First-principles data

The neutral Va_{Sn} defect in Ag-In-Sn compound Ag₅InSn (space group P4/mmm) (28 atoms/cell) was studied in DFT (LDA) (remark: doubtful), where its density of states N(E) averaged over approximately EF ± 0.4 eV equals 0.359 states/eV per atom. Within DFT-HSE06, the Y-Pt-Cu compound Y₂Pt₃Cu (space group P6₃/mmc) is found to have a density of states N(E) averaged over approximately EF ± 0.4 eV of 0.309 states/eV per atom.